Simulation summary

Calculations on CaZn (space group Cmcm, no. 63) with r²SCAN, from the optical spectrum yield a Drude plasma frequency of 5.12 eV.
With r²SCAN, we obtain for a (010) slab of Ba4InTaO8 (space group Cmmm, no. 65) an IP of 3.64 eV.